{"compound": "AmOBr", "system": "2D slab, +2.25% biaxial strain in its plane", "method": "DFT (PBEsol)", "remark": "doubtful", "work function [eV]": 5.40}
{"compound": "Rh₇Ni₂", "space_group": "P3̄1m", "method": "MACE-MPA-0 (machine-learned potential)", "bulk modulus [GPa]": 261}
{"compound": "LaMn2Si2N", "space_group": "Cmmm", "method": "PET-OMat-S (machine-learned potential)", "elastic Debye temperature [K]": 555.0}
{"compound": "Ga₄Al₂N₃AsP₂", "space_group": "R3", "system": "+2.4% biaxial strain in the (0001) plane", "method": "r2SCAN meta-GGA", "lattice constant a [Å]": 6.218, "lattice constant c [Å]": 17.42, "density [g/cm³]": 4.372, "mean distance to the nearest neighbour [Å]": 2.090, "shortest distance from Al to its first shell of neighbours [Å]": 2.068, "longest distance from Al to its first shell of neighbours [Å]": 2.088}
{"compound": "Ba₃Cu₆SiGe₂", "space_group": "C2/c", "method": "DFT (PBEsol)", "calculated band gap [eV]": 0.00}
{"compound": "InAl₃STe₅", "space_group": "Cm", "method": "rMS-RPBEl", "hole mass (harmonic mean over directions) [m_e]": 0.476}
{"compound": "Cu₂HgSnS₄", "space_group": "I4̄2m", "method": "MS1", "volume [Å³ per atom]": 21.5}
{"compound": "SrCaPt₂O₆", "space_group": "C2/m", "method": "DFT (PBEsol)", "lowest optical phonon at the zone centre (negative if imaginary) [cm⁻¹]": 54.44}